Computed values

[r2SCAN] low-density a-InGaZnO4 (ρ = 5.24 g/cm³), O atom (neighbours Ga at 1.79 Å (which has 4 O), Ga at 1.79 Å (4 O); 2.98 Å from the defect) at an O vacancy (charge +2; the missing O was bonded to 2 In and 2 Zn; nearest metals Zn at 2.3 Å, Zn at 3.1 Å, In at 3.1 Å and In at 3.2 Å) (remark: such values missed their lab check; a learned potential made the glass): oxygen-17 quadrupolar coupling C_Q = -5.15 MHz, electric-field-gradient (EFG) asymmetry η = 0.56